Computed values

* *SiICH$_3$ → *CH$_3$ + *SiI on the Si-terminated (10$\bar{1}$2) facet of NbSi$_2$: rev-vdW-DF2 (remark: this method missed its lab check; the surface itself rearranges) E$_a$ from the adsorbed reactant 1.13 eV
* reaction Ru(CH3NC(CH3)NCH2)(Me-amd)* → Ru(Me-amd)* + CH3NC(CH3)NCH2* on Ru(0001), Me-amd: N,N'-dimethylacetamidinate: r2SCAN+rVV10//rev-vdW-DF2 (remark: the same calculation in rev-vdW-DF2 missed its lab check) E$_a$ from the adsorbed reactant 1.02 eV
* the reaction CH3OH* → CH3O* + H* on N-terminated ε-TaN(10-11): optB88-vdW//rev-vdW-DF2 (remark: the same calculation in rev-vdW-DF2 missed its lab check) E$_a$ from the adsorbed reactant 0.20 eV, transition-state energy relative to the gas-phase reactant -1.34 eV
* reaction Ni(acac)2* → Ni(acac)* + acac* on Al/Ni-terminated NiAl(110) precovered with 2.4 CH3 per nm², 1.64 nm² cell, acac: acetylacetonate: optB88-vdW//rev-vdW-DF2 (remark: the same calculation in rev-vdW-DF2 missed its lab check on clean surfaces' barriers; only an estimate, as no saddle converged) E$_a$ from the adsorbed reactant 0.69 eV
* MoSi$_2$(10$\bar{1}$1) surface reaction MoF$_5$* → MoF$_4$* + F* (hexagonal crystal structure, Si-terminated slab): rev-vdW-DF2 (remark: this method missed its lab check; the surface itself rearranges; it probably has a faster way to split; further bonds break past the saddle) E$_a$ from the adsorbed reactant 0.13 eV, transition-state energy relative to the gas-phase reactant -2.20 eV
* reaction AlH2(acac)* → AlH(acac)* + H* on Al/Rh-terminated RhAl(110), acac: acetylacetonate: r2SCAN+rVV10//rev-vdW-DF2 (remark: the same calculation in rev-vdW-DF2 missed its lab check) E$_a$ from the adsorbed reactant 0.05 eV, transition-state energy relative to the gas-phase reactant -3.65 eV
* elementary step *Al(CH$_3$CH(CH$_2$)CH$_3$)Br → *Al(CH$_3$CH(CH$_2$)CH$_3$) + *Br on the Al termination of γ-TiAl(110): optB88-vdW//rev-vdW-DF2 (remark: the same calculation in rev-vdW-DF2 missed its lab check) E$_a$ from the adsorbed reactant 0.09 eV
* acac* → CH$_3$C(O)CHC(CH$_2$)O* + H* on the Rh(211) surface, acac: acetylacetonate: rev-vdW-DF2 (remark: this method missed its lab check) E$_a$ from the adsorbed reactant 0.56 eV
* the reaction CH2CHC* → CHCHC* + H* on Mo/N-terminated β-Mo2N(001): RPBE//rev-vdW-DF2 (remark: the program warned about an electronic state) E$_a$ from the adsorbed reactant 1.53 eV
* reaction W((CH3)3CN)(N(CH3)2)* → W((CH3)3CN)* + N(CH3)2* on W(110): RPBE//rev-vdW-DF2 E$_a$ from the adsorbed reactant 1.30 eV
* CCCHCC* dissociation into CHCC* and C2* on the Al-terminated θ-CuAl$_2$(001) surface: r2SCAN+rVV10//rev-vdW-DF2 (remark: the same calculation in rev-vdW-DF2 missed its lab check) E$_a$ from the adsorbed reactant 0.77 eV
* the reaction N2H4* → NH2NH* + H* on Ir(111) precovered with 1.2 (MeCp) per nm², 1.61 nm² cell: rev-vdW-DF2 (remark: this method missed its lab check on clean surfaces' barriers) E$_a$ from the adsorbed reactant 0.70 eV, reverse activation barrier from the separately adsorbed products 0.92 eV
* the reaction CH2C* → CHC* + H* on Si/Ti-terminated Ti5Si3(0001): RPBE//rev-vdW-DF2 (remark: its magnetic state may differ from rev-vdW-DF2's; the program warned about an electronic state) E$_a$ from the adsorbed reactant 0.35 eV
* the reaction HCO* → CH* + O* on Ru/Si-terminated CsCl-type RuSi(110): rev-vdW-DF2 (remark: this method missed its lab check) E$_a$ from the adsorbed reactant 0.98 eV
* reaction Al(Me-amd)(C2H5)2* → Al(C2H5)2* + Me-amd* on Al-terminated RuAl(100), Me-amd: N,N'-dimethylacetamidinate: RPBE//rev-vdW-DF2 E$_a$ from the adsorbed reactant 0.38 eV, transition-state energy relative to the gas-phase reactant 0.45 eV
* the reaction TiI2* → TiI* + I* on Si-terminated C54-TiSi2(111): RPBE//rev-vdW-DF2 E$_a$ from the adsorbed reactant 0.18 eV
* the reaction SiH2N(C(CH3)(NCH3))(CH3)* → Me-amd* + SiH2* on Sc/Si-terminated ScSi(010) (axes c < a < b), Me-amd: N,N'-dimethylacetamidinate: optB88-vdW//rev-vdW-DF2 (remark: the same calculation in rev-vdW-DF2 missed its lab check; the program warned about an electronic state) E$_a$ from the adsorbed reactant 0.05 eV
* Br atom transfer from adsorbed SiBrI to the Si-terminated TaSi$_2$(10$\bar{1}$2) surface, leaving SiI*: RPBE//rev-vdW-DF2 E$_a$ from the adsorbed reactant 0.21 eV
* CH$_3$CH$_2$CH$_2$CH(a) → CH$_3$CH$_2$CH$_2$C(a) + H(a) on the Mo(110) facet: rev-vdW-DF2 (remark: this method missed its lab check) E$_a$ from the adsorbed reactant 0.29 eV
* elementary step SiH$_2$F$_2$* + * → SiHF$_2$* + H* on tetragonal WSi$_2$(112) with Si termination: RPBE//rev-vdW-DF2 E$_a$ from the adsorbed reactant 0.55 eV, transition-state energy relative to the gas-phase reactant 0.65 eV
* the reaction H2* → 2 H* on Ni/Si-terminated NiSi(111) precovered with 5.2 H per nm², 1.16 nm² cell: optB88-vdW//rev-vdW-DF2 (remark: the same calculation in rev-vdW-DF2 missed its lab check on clean surfaces' barriers; the layer rearranges into a higher form than its reference, and a lower one may exist; the search may have missed a lower arrangement of the layer) E$_a$ from the adsorbed reactant 0.66 eV, reverse activation barrier from the separately adsorbed products 0.65 eV, transition-state energy relative to the gas-phase reactant 0.64 eV
* SiCl$_3$CH$_2$CHCH$_2$* → CH$_2$CHCH$_2$* + SiCl$_3$* over the Si-terminated (011) facet of IrSi (b < a < c): r2SCAN+rVV10//rev-vdW-DF2 (remark: the same calculation in rev-vdW-DF2 missed its lab check) E$_a$ from the adsorbed reactant 1.61 eV, transition-state energy relative to the gas-phase reactant 0.01 eV
* elementary step C$_2$H$_2$_ad → 2 CH_ad on Si-terminated CoSi$_2$(111): optB88-vdW//rev-vdW-DF2 (remark: the same calculation in rev-vdW-DF2 missed its lab check; the saddle has no imaginary mode on a rigid slab) E$_a$ from the adsorbed reactant 2.03 eV, transition-state energy relative to the gas-phase reactant -0.37 eV
* the reaction Ti(NH2)Cl4* → Ti(NH)Cl4* + H* on N/Ti-terminated TiN(100): RPBE//rev-vdW-DF2 E$_a$ from the adsorbed reactant 1.39 eV